First-principles data

According to r²SCAN+rVV10, an O atom (bonded to Ru; one of 3 alike) of intact adsorbed RuO4 on fluorinated monoclinic HfO<sub>2</sub>(001) surface with 7.6 bridging F atoms per nm² (θ = 0.95 nm⁻²) (remark: one of several forms of this termination; the surface is metastable, as it has a lower form) has a bond length O-Ru of 1.68 Å and a height above the adsorbate-free surface's top heavy atom of 3.7 Å.